First-principles data

an isolated pair of neutral Sr and Xe atoms, lowest electronic state found, head-on collision, by centre-of-mass energy; scalar-relativistic ωB97M-V (remark: not checked against measurements); minimum internuclear distance at a collision energy of 1 eV 2.845 Å; minimum internuclear distance at a collision energy of 3 eV 2.446 Å; minimum internuclear distance at a collision energy of 10 eV 2.043 Å; minimum internuclear distance at a collision energy of 30 eV 1.683 Å; minimum internuclear distance at a collision energy of 100 eV 1.295 Å; minimum internuclear distance at a collision energy of 300 eV 0.975 Å
third transition state in the aqueous cleavage of the Si-N bond of Si(OSiH3)(NH2)2-NHSiH3 (a cluster model of silicon oxynitride) by HF with H3O⁺, 3 further explicit waters, etchant at 1 mol/L, its parts already together, associative path; at this point: Si-O forms; B3LYP-D4/C-PCM; Si(central)–N(leaving) bond length 1.713 Å; absolute value of the imaginary frequency 60 cm-1; length of the forming Si–O bond 3.182 Å; ∠(forming bond, bond to LG) 178 degrees
O interstitial in a TiN(001)/monoclinic ZrO₂(010)/TiN(001) stack containing 5.5 additional O per nm², 1.8 Å from the electrode's outer plane at interface 2, 9.2×10¹³ per cm²; GGA-PBEsol (remark: one site in one model; the defect moves or rebonds away from this site; includes a wider rearrangement of the stack; only its sign was checked against measurements); electron Schottky barrier shift (positive if the effective work function rises) 0.06 eV
diamond cubic Si (space group Fd-3m), Ge on Si's site next to interstitial C, charge -1, Cs symmetry, local vibrational mode: the 2nd highest of 2; PBEsol at r2SCAN's lattice; harmonic vibrational frequency (64-site supercell, single k-point) 823 cm-1
dissociative attachment of a free electron to RuCl₃Br (gas phase, products RuCl₃⁻ and Br); PBE0-D3(BJ)//ωB97X-D3(BJ) (remark: not checked against measurements; a ground state's spin is unsure); thermochemical threshold at 0 K -1.60 eV
the reaction SiH2* → SiH* + H* on Ir(211); r2SCAN+rVV10//rev-vdW-DF2 (remark: not checked against measurements); reaction energy with each species adsorbed separately -2.03 eV
adsorbed SiF₄ on the Mo–Si-terminated t-MoSi₂(110) surface (t = tetragonal); RPBE//rev-vdW-DF2 (remark: the same calculation in rev-vdW-DF2 missed its lab check); ΔE_ads (negative for stable adsorption) 0.14 eV; E_form (ref. HF(g), SiH₄(g), H₂(g)) -4.49 eV
rearranged form of bare β-Ga2O3(010), after replacing 0.7 O per nm² by S, reaction O(surface) + 1/2 S2(g) → S(surface) + 1/2 O2(g), 1.37 nm² cell; RPBE//r2SCAN+rVV10 (remark: not checked against measurements); avg. reaction energy, zero to current coverage 0.35 eV
Ni-Al compound NiAl (space group Pm3̄m), suspended (100)-oriented film, 0.72 nm in thickness,, 5 atomic layers, both faces Al-terminated, with 6.1 F atoms/nm² adsorbed in an ordered layer on the top face; RPBE on rescaled r2SCAN geometries (remark: this method missed its lab check on elements' work functions); (Φ_top + Φ_bottom)/2 4.83 eV
aqueous cleavage of the Si-O bond of SiF2-O in the ring SiF2O(SiH2O) (a cluster model of strained SiO2) by water, 3 further explicit waters, in pure water, associative path; LC-ωPBE-D3(BJ)/SMD//B3LYP-D4 (remark: this method missed its lab check; rough, as its top isn't a saddle); Gibbs free energy barrier at 25 °C (largest rise from the reactants or any preceding minimum) 25.9 kJ mol⁻¹; log10 of the reaction rate per bond in 1/s from the Eyring equation for pure water at 25 °C 8.3
Si₃Ge (P-4m2) with a substitutional Sb concentration of 7.5×10²⁰/cm³ (2.08% of Si lattice sites), ordered alloy, periodic array of neutral dopants, site beside 2 Si and 2 Ge, at the undoped r2SCAN lattice, site symmetry mm2, no spin-orbit coupling; TASK on r2SCAN geometries (remark: the same calculation in HSE06 missed its lab check; another form is close in energy, and other methods may prefer it); optical effective mass along the c axis (undoped host, rigid bands, same electron concentration) 0.404 m_0; m*_opt ⊥ c (undoped host, rigid bands, same n) 0.450 m_0
Co-Al compound CoAl (space group Pm3̄m), suspended (110)-oriented film, 0.8 nm in thickness,, 4 atomic layers, with 8.9 F atoms/nm² adsorbed in an ordered layer on the top face; r2SCAN on rescaled PBEsol geometries (remark: this method missed its lab check on elements' work functions); (Φ_top + Φ_bottom)/2 5.00 eV